Simulation summary

According to ωB97M-V/SMD//B3LYP-D4 with no outer waters, the [Pd(C₂H₈N₂)(H₂O)₂]²⁺ complex in water (square planar, singlet, ligand bound by 2 amine N; ligand, in any protonation state: ethylenediamine) has a Wiberg bond order from Pd to the ligand's amine N of 0.48, a lowest Wiberg bond order from Pd to water of 0.24 and a highest Wiberg bond order from Pd to water of 0.25.